Simulation summary

La2NaSbO6 [R-3] / r²SCAN shifted to the HSE06 gap / long-wavelength refractive index: 1.94 / high-frequency dielectric constant: 3.78 / refractive index at 589 nm: 1.98 / long-wavelength birefringence: 0.054 / refractive-index anisotropy at 589 nm: 0.057 / reciprocal dispersive power: 43